We ran HSE on the (001) surface of Ta4Pd [Fmmm] (11.1 Å film) and found that its vacuum work function is 5.09 eV.